Simulation summary

With HSE, we obtain for cubic AgBiCs2F6 in Fm-3m, No. 225 a calculated VBM–CBM gap of 4.27 eV.
With r²SCAN, we obtain for Cu2CdO2 in I41/amd a calculated VBM–CBM gap of 0.45 eV.
Calculations on SrCO3 in R32 with r²SCAN yield a calculated VBM–CBM gap of 5.17 eV.
Calculations on tetragonal BaAl2S4 (barium aluminum sulfide) in I-4, No. 82 with r2SCAN+rVV10 yield a calculated VBM–CBM gap of 4.40 eV. When BaAl2S4 (cubic, Pa-3) is measured, the band gap is 4.1 eV.